{"compound": "cubic CoSi₂(111)/orthorhombic NbB(010)", "method": "r2SCAN+rVV10", "work per unit area to separate the interface into two free surfaces [J/m2]": 4.46, "minimum distance across the interface d_min [Å]": 2.42, "work function difference (CoSi₂ minus NbB) [eV]": 1.09}